First-principles data

Calculations on a neutral Rh-site vacancy in spinel CdRh2O4 (28-atom cell) with mTASK yield a total magnetic moment per cell of 1 μB and a largest local magnetic moment (spin contribution) of 0.363 μB.
Calculations on Cd substituting for Ga in GaS2 [P-1] (1 in 12) with DFT (LDA) yield a total magnetic moment per cell of 0.998 μB and a largest local magnetic moment (spin contribution) of 0.295 μB.
Calculations on N substituting for O (4-fold site) in NaBiZr2O6 [R3] (1 in 18) with DFT-PBEsol yield a total magnetic moment per cell of 1 μB and a largest local magnetic moment (spin contribution) of 0.658 μB.
Calculations on Mn substituting for Y in Y3ScO6 [R-3] (16.7% Mn) with MS0 yield a total magnetic moment per cell of 4 μB and a largest local magnetic moment (spin contribution) of 3.689 μB.
Calculations on Ga substituting for Si in BaSiO3 [P2_12_12_1] (1 in 8) with DFT-r2SCAN yield a total magnetic moment per cell of 1 μB and a largest local magnetic moment (spin contribution) of 0.597 μB.
Calculations on Sb substituting for Sn in Sr4HgSn2 [R-3m] (1 in 8) with DFT-HSE06 (remark: doubtful: the cell isn't fully relaxed) yield a total magnetic moment per cell of 1 μB and a largest local magnetic moment (spin contribution) of 0.050 μB.
With r²SCAN+D3(BJ), we obtain for Hf substituting for Ca in CaV2O5 [P21/m] (1 in 4) a total magnetic moment per cell of 0.000 μB and a largest local magnetic moment (spin contribution) of 1.153 μB.
With r²SCAN0, we obtain for Ni substituting for Zn (site 1 of 2) in MgCd3Zn2O6 [Cm] (1 in 4) a total magnetic moment per cell of 2 μB and a largest local magnetic moment (spin contribution) of 1.744 μB.
With r²SCAN+rVV10, we obtain for Cl substituting for S in BSF [Amm2] (1 in 8) (remark: doubtful: the moment doesn't fit the electron count, so bands are partly filled on this k-mesh) a total magnetic moment per cell of 0.661 μB and a largest local magnetic moment (spin contribution) of 0.051 μB.
Calculations on vanadium substituting for Pt in 1T-PtSe2 [P-3m1] (1 in 9) with HISS yield a total magnetic moment per cell of 1.979 μB and a largest local magnetic moment (spin contribution) of 1.902 μB.
With DFT (LDA), we obtain for Cl substituting for O (site 3 of 4) in Ruddlesden–Popper Ca3Mn2O7 [Cmc2_1] (1 in 28) (remark: not the ground state) a total magnetic moment per cell of 25 μB and a largest local magnetic moment (spin contribution) of 3.034 μB.
Calculations on a neutral Cu-on-B antisite (site 2 of 4) in Li6CuB4O10 [P1] (42-atom cell) with DFT-PBEsol (remark: doubtful) yield a total magnetic moment per cell of 2 μB and a largest local magnetic moment (spin contribution) of 0.606 μB.
With DFT-r2SCAN, we obtain for a neutral Cd-on-K antisite (8-fold site) in K4CdCl6 [R-3c] (44-atom cell) a total magnetic moment per cell of 1 μB and a largest local magnetic moment (spin contribution) of 0.480 μB.
With DFT-PBEsol, we obtain for a neutral native N interstitial in CaGa2SiN4 [I-42m] (32-atom cell) a total magnetic moment per cell of 1 μB and a largest local magnetic moment (spin contribution) of 0.286 μB.
With DFT-PBEsol, we obtain for a neutral In-site vacancy (site 2 of 2) in Sc3In3Ga2N8 [C2/m] (48-atom cell) (remark: doubtful: the moment doesn't fit the electron count, so bands are partly filled on this k-mesh) a total magnetic moment per cell of 1.112 μB and a largest local magnetic moment (spin contribution) of 0.116 μB.
With DFT-r2SCAN, we obtain for Sn substituting for In in Ti3InN [Pm-3m] (1 in 8) (remark: doubtful: the moment doesn't fit the electron count, so bands are partly filled on this k-mesh) a total magnetic moment per cell of 2.144 μB and a largest local magnetic moment (spin contribution) of 0.504 μB.
With DFT-PBEsol, we obtain for neutral Li at an interstitial site in PbRuTeO6 [P312] (27-atom cell) a total magnetic moment per cell of 5 μB and a largest local magnetic moment (spin contribution) of 1.022 μB.
With DFT-PBEsol, we obtain for Br substituting for I in a sheet of Ca2MnI6 (1 in 24) a total magnetic moment per cell of 20 μB and a largest local magnetic moment (spin contribution) of 4.505 μB.
With optPBE-vdW, we obtain for Hg substituting for In in CaInCl3 [Cmcm] (1 in 6) a total magnetic moment per cell of 1 μB and a largest local magnetic moment (spin contribution) of 0.403 μB.
Calculations on Bi substituting for Ge in ZrGeO4 [C2/c] (1 in 4) with DFT (LDA) (remark: doubtful) yield a total magnetic moment per cell of 0.342 μB and a largest local magnetic moment (spin contribution) of 0.066 μB.
Calculations on a neutral native Ti interstitial in MgHfTi2O7 [C2] (33-atom cell) with r²SCAN+rVV10 yield a total magnetic moment per cell of 2 μB and a largest local magnetic moment (spin contribution) of 1.016 μB.
Calculations on Ga substituting for Hg (site 1 of 2) in Hg3ZrSe2Cl6 [P2_1/c] (1 in 6) with DFT (LDA) (remark: doubtful: the moment doesn't fit the electron count, so bands are partly filled on this k-mesh) yield a total magnetic moment per cell of 0.818 μB and a largest local magnetic moment (spin contribution) of 0.153 μB.
Calculations on Sb substituting for Te (6-fold site) in Rb2SnTe5 [Fmmm] (1 in 20) with DFT-r2SCAN yield a total magnetic moment per cell of 1 μB and a largest local magnetic moment (spin contribution) of 0.326 μB.
With BLYP, we obtain for Sb substituting for Te in MgCd3Te4 [P-43m] (1 in 16) (remark: doubtful) a total magnetic moment per cell of 0.167 μB and a largest local magnetic moment (spin contribution) of 0.023 μB.